crystal & space group & case & functional & 274 nm refractive index (RI) of the film & thin-film extinction coefficient (k) at λ = 274 nm \\
\hline
BaLaCuO$_2$(BO$_3$) & #100 & gap: HSE06, wavelength: 274, period: 76, width: 23, height: 113 & r²SCAN with the gap of HSE06, with independent particles & 1.62 & 0.44 \\